Computed values

Si on a Ni site at the Σ5 (210)[001] symmetric tilt grain boundary of CaF2-type NiSi2, Γ = 1/1.30 nm⁻² (antisite atoms); DFT (PBEsol) (remark: not checked against measurements); E_seg at the most stable segregation site, relative to a substitutional site in bulk NiSi2 (negative if bound) -1.40 eV
S substituting for Ni at the coincidence interface of Si-terminated NiSi2(111) with Ti-terminated TiN(111), one solute atom per 0.88 nm², matched at 7:12 surface cells, rotated by 10.9°, TiN strained by -2.8% and -2.8%; r2SCAN meta-GGA (remark: not checked against measurements; an idealized interface, with no sites tried inside the TiN; the solute relaxes over 1 Å off that site); E_seg at the most stable segregation site, relative to a substitutional site in bulk NiSi2 (negative if bound) -2.68 eV